Simulation summary

Formula	Space group	System	Method	Computed VBM–CBM gap [eV]
FeCo3Pd3	Imm2, No. 44	at 12 GPa	DFT (PBEsol)	0.00